Calculated properties

* monoclinic HfO$_{2}$, O$_{\mathrm{i}}$, μ$_{tot}$(q = 0) = 0 μB, μ$_{tot}$(q = -1) = 1 μB: DFT (r2SCAN) (remark: a lower electronic state was found; one charge is never the lowest (negative U); one vibration describes it poorly; from an extrapolated curve; such barriers missed their lab check, and real ones can be far lower) Marcus capture barrier (electron capture at charge 0) 0.00 eV
* diamond cubic Si (Fd-3m), interstitial Ti, net spin 3 μB at charge +1 and 2 μB at charge 0: hybrid DFT (HSE06) (remark: this level is far from its measurements; such barriers missed their lab check, and real ones can be far lower) Marcus capture barrier (electron capture at charge +1) 0.01 eV